First-principles data

We ran optB88-vdW//r²SCAN+rVV10 on the reaction Ru(tmm)(CO)3 → Ru(tmm)(CO)2* + CO (Ru(tmm)(CO)3 = tricarbonyl(trimethylenemethane)ruthenium) at a full inhibitor layer of 3-hexyne (bound by hexyne + H* → C6H11*; 2.7 per nm²) on amorphous WO3 with 4.1 OH per nm² (a model of tungsten's native oxide) (1.46 nm² cell) (remark: not checked against measurements; one patch of a glass that a learned potential made) and found that its E(adsorbed products) − E(separated reactants) is 1.10 eV and its overall reaction energy, separated reactants to separated products is 1.24 eV.
We ran r²SCAN+rVV10 on the reaction [C4H9S]* + MoCl5 → Cl* + [C4H9S]MoCl4 at a full inhibitor layer of butanethiol (bound by BuSH + F* → C4H9S* + HF; 4.2 per nm²) on HfO2 (amorphous, 6.7 surface F per nm²) (1.19 nm² supercell) (remark: not checked against measurements; one patch of a glass that a learned potential made; the slab has a lower form) and found that its E(adsorbed products) − E(separated reactants) is -1.26 eV and its overall reaction energy, separated reactants to separated products is -0.63 eV.
We ran HSE06-D3(BJ)//r²SCAN+rVV10 on the reaction Ru(dmpd)* + H2 → RuH(dmpd)* + H* (with that H on an atom that held the fragment) on Cu2O(100) with 5.6 bridging OH per nm² (a model of copper's native oxide), carrying the product of O-H* + Ru(dmpd)2 → O-Ru(dmpd)* + Hdmpd (1.43 nm² supercell) (remark: not checked against measurements; the precursor's own reaction is doubtful; the reference surface relaxed to a lower form) and found that its adsorbed-product state energy with respect to the isolated reactants (with annealing of the surface) is -0.50 eV.
We ran ωB97M-V//r²SCAN+rVV10 on the reaction [C2H3O2]* + Mo(MeCp)(CO)2(NO) → [C2H3O2]Mo(MeCp)(CO)(NO)* + CO (Mo(MeCp)(CO)2(NO) = dicarbonyl(methylcyclopentadienyl)(nitrosyl)molybdenum) at a full inhibitor layer of acetic acid (bound by AcOH + OH* → C2H3O2* + H2O; 3.4 per nm²) on a-SiO2 with a surface OH coverage of 4.1 per nm² (1.45 nm² supercell) (remark: not checked against measurements; one patch of a glass that a learned potential made; the slab has a lower form) and found that its E(adsorbed products) − E(separated reactants) is 0.32 eV and its overall reaction energy, separated reactants to separated products is 0.53 eV.
We ran rev-vdW-DF2//r²SCAN+rVV10 on the reaction MoCl5 → MoCl4* + Cl* at a full inhibitor layer of phenylphosphonic acid (bound by PhPO3H2 → PC6H6O3* + ½ H2; 4.5 per nm²) on TiN (100), bare (1.78 nm² supercell) (remark: not checked against measurements; a product has no bond to the surface, and might desorb) and found that its E(adsorbed products) − E(separated reactants) is -1.26 eV.
When the reaction [C4H9S]* + MoCl5 → Cl* + [C4H9S]MoCl4 at a full inhibitor layer of butanethiol (bound by BuSH → C4H9S* + ½ H2; 5.9 per nm²) on bare Cu(100) (1.01 nm² cell) is calculated with r²SCAN+rVV10 (remark: not checked against measurements; other bonds change too), the overall reaction energy, separated reactants to separated products is 0.15 eV.
When the reaction Si2H6 → SiH3* + SiH3* on germanium (100) surface, 2×1 dimer reconstruction, with one hydrogen atom on each dimer atom (1.28 nm² supercell) is calculated with rev-vdW-DF2//r²SCAN+rVV10 (remark: not checked against measurements), the adsorbed-product state energy with respect to the isolated reactants (with annealing of the surface) is 1.01 eV.
We ran r²SCAN+rVV10 on the reaction Ru(EtCp)2 → C14H17Ru* + H* (by C-H scission; Ru(EtCp)2 = bis(ethylcyclopentadienyl)ruthenium) at a full inhibitor layer of 1-hexene (bound by BuCHCH2 → C6H11* + ½ H2; 4.4 per nm²), less one molecule per cell, on Ru (0001), bare (1.57 nm² supercell) (remark: not checked against measurements) and found that its E(adsorbed products) − E(separated reactants) is -1.03 eV.
When the reaction Mo(MeCp)(CO)(NO)* + H2 → MoH(CO)(NO)* + MeCpH on amorphous MoO3 with 4.1 OH per nm² (a model of molybdenum's native oxide), carrying the product of Mo(MeCp)(CO)2(NO) → Mo(MeCp)(CO)(NO)* + CO (1.46 nm² cell) is calculated with optB88-vdW//r²SCAN+rVV10 (remark: not checked against measurements; one patch of a glass that a learned potential made; the precursor's own reaction is doubtful), the E(adsorbed products) − E(separated reactants) is 0.51 eV.
We ran rev-vdW-DF2//r²SCAN+rVV10 on the reaction Si-H* + Hf(MeCp)2Me(OMe) → Si-Me* + HfH(MeCp)2(OMe) (Hf(MeCp)2Me(OMe) = methoxo(methyl)bis(methylcyclopentadienyl)hafnium) on Si(110), with one H on each top Si atom (1.25 nm² cell) (remark: not checked against measurements) and found that its E(adsorbed products) − E(separated reactants) is -0.89 eV, its overall reaction energy, separated reactants to separated products is -0.22 eV and its desorption energy of the gaseous by-product is 0.67 eV.
We ran optB88-vdW//r²SCAN+rVV10 on the reaction C4H10O3P* + H2O → BuPO3H2 + OH* at a full inhibitor layer of butylphosphonic acid (bound by BuPO3H2 → PC4H10O3* + ½ H2; 4.8 per nm²) on Pt (111), bare (1.67 nm² supercell) (remark: r2SCAN+rVV10 missed its lab check on layers' densities and losses) and found that its E(adsorbed products) − E(separated reactants) is 0.64 eV.
We ran HSE06-D3(BJ)//r²SCAN+rVV10 on the reaction O-[C3H9Si]* + Ru(EtCp)2 → O-Ru(EtCp)* + [C3H9Si]EtCp (Ru(EtCp)2 = bis(ethylcyclopentadienyl)ruthenium) at a full inhibitor layer of (dimethylamino)trimethylsilane (bound by SiMe3(NMe2) + H* → SiC3H9* + C2H7N; 2.8 per nm²), less one molecule per cell, on wurtzite CoO(0001) with 5.7 bridging OH per nm² (a model of cobalt's native oxide) (1.40 nm² cell) (remark: not checked against measurements) and found that its E(adsorbed products) − E(separated reactants) is 2.83 eV and its overall reaction energy, separated reactants to separated products is 3.46 eV.